Compound, Case, Theory, Remark, Result
the gas-phase ligand exchange IrCl(CO)3 + Al(C2H5)3 → Ir(C2H5)(CO)3 + Al(C2H5)2Cl, -, ωB97X-D3(BJ), -, "R_Ir–Cl (reacting bond in reactant 1) 2.33 Å; Mayer bond order of the first reactant's reacting iridium–chlorine bond 0.75; Ir partial charge in the first reactant (Hirshfeld scheme) 0.00 e; Al–C bond length (reacting bond, second reactant) 1.96 Å; MBO(Al–C) for the reacting bond in the second reactant 1.03; Hirshfeld (stockholder) charge of aluminum in the second reactant 0.57 e"
amorphous ZrO2 on amorphous Al2O3, Al atom (bonded to 5 O at 1.78 to 1.96 Å; 3.5 Å from the defect's centre; 2.3 Å into the amorphous Al2O3 from the interface) at interstitial H (charge +1; 1.8 Å into the amorphous Al2O3 from the interface) in a stack, HSE06 ΔSCF, atoms' shifts narrowly missed their lab check; one small model of the interface; the frozen core made Al's shifts 12% off in test molecules, Al 2p chemical shift relative to the same atom in the absence of the defect 0.31 eV
aqueous equilibrium [Pb(SO4)(H2O)3] + SO4²⁻ ⇌ [Pb(SO4)2(H2O)3]²⁻, "ligand, in any protonation state: sulfate", ωB97M-V/SMD//B3LYP-D4 with no outer waters, this method missed its lab check; the method's mean absolute error on like measurements is 9.3 log units, log₁₀ K_bind (25 °C) 4.3; standard reaction Gibbs energy at 25 °C -24.8 kJ/mol
"wz-GaN:Be,Hf with 16.7% Be and 16.7% Hf as percentages of all cation sites", "stress-free, single Ga32Be8Hf8N48 special quasirandom structure, lowest-barrier path found without constraints for polarization reversal in 48 formula units", r2SCAN+rVV10, -, transition-state cell volume normalized per cation site 22.95 Å3; c/a ratio at the saddle point 1.613; calculated E_gap (at the transition state) 2.3 eV